Calculated properties

| Compound | Space group | System | Theory | Result |
|---|---|---|---|---|
| SrCu2O4 | I41/a | (001) surface plane, slab: large | the study of adsorption in HSE06+D4 (starting from r²SCAN's structures) | adsorption energy E_ads of OH calculated using HSE06 with the D4 dispersion correction 1.59 eV |
| Ca2As2O5 | Pnma | - | HSE06 | computed electronic band gap 3.91 eV |
| CsGdF4 | P21/m | - | r2SCAN | ΔEf -3.92 eV per atom |
| KSrBiMoO6 | Pna21 | - | HSEsol | computed minimum direct band gap 3.86 eV; computed SOC-corrected band gap 3.70 eV; density 4.76 g/cc; decomposition energy ΔEd (compound minus competing phases) 35 meV per atom |